Computed values

PET-OMat-S (machine-learned potential) run on Fe2Mn3Pt2Ni (Amm2) (remark: doubtful: it relaxed to a cell whose proportions differ from the given one's by over 8%) finished: bulk modulus B0 = 112 GPa
PET-OMat-S (machine-learned potential) run on AgCuHgGeTe4 (No. 1) finished: bulk modulus B0 = 39 GPa
PET-OMat-S (machine-learned potential) run on HfNi3Si4 (No. 6) finished: bulk modulus B0 = 148 GPa
r²SCAN run on Co7Pd2 (No. 189) finished: bulk modulus B0 = 204 GPa
r²SCAN run on Ca2Sc3O6 (No. 12) finished: bulk modulus B0 = 134 GPa
PBEsol run on K5CuAs2 (No. 166) finished: bulk modulus B0 = 19 GPa
PET-OMat-S (machine-learned potential) run on Ta2Co3NiSi4 (No. 115) finished: bulk modulus B0 = 201 GPa
Stillinger-Weber (force field) run on Cd5HgSSe5 (No. 146) finished: bulk modulus B0 = 54 GPa
r²SCAN run on Sr2AgSn (No. 11) finished: bulk modulus B0 = 32 GPa
MACE-MPA-0 (machine-learned potential) run on Hf2SnGeO8 (No. 65), with the lattice vectors of Hf2TiGeO8 finished: bulk modulus B0 = 226 GPa
r²SCAN run on IrPTe (No. 14) finished: bulk modulus B0 = 155 GPa
PET-OMat-S (machine-learned potential) run on TiCo2CuAl2 (No. 38) finished: bulk modulus B0 = 144 GPa
Stillinger-Weber (force field) run on Hg2Zn2S3Te (R3m) finished: bulk modulus B0 = 87 GPa
PET-OMAD-S (machine-learned potential) run on Mg2NiSe4 (No. 74) finished: bulk modulus B0 = 58 GPa
GFN1-xTB (tight binding) run on ordered Ge0.9Sn0.1 (No. 82) finished: bulk modulus B0 = 70 GPa
MACE-MPA-0 (machine-learned potential) run on LaMoO4 (No. 141) finished: bulk modulus B0 = 97 GPa
MACE-MPA-0 (machine-learned potential) run on CrRh2 (No. 139) finished: bulk modulus B0 = 209 GPa
PET-MAD-S 1.6 (machine-learned potential) run on CuAgCrO4 (No. 82) finished: bulk modulus B0 = 65 GPa
r²SCAN run on CsInCdCl6 (P312), on the lattice of CsGaCdCl6 finished: bulk modulus B0 = 24 GPa
SOGGA run on HgInAsS (No. 160) finished: bulk modulus B0 = 58 GPa
SevenNet-l3i5 (machine-learned potential) run on YLu2Hg3 (No. 123) finished: bulk modulus B0 = 69 GPa
SevenNet-0 (machine-learned potential) run on ZrNbNi2Ge2 (Pmn21) finished: bulk modulus B0 = 167 GPa
HSE06 run on CuCd2GaTe4 (No. 121) finished: bulk modulus B0 = 43 GPa
PBEsol run on InGa2AlSb4 (No. 111) (remark: doubtful: differences from other cells or methods may come from unequal k-meshes, smearings or other settings) finished: bulk modulus B0 = 49 GPa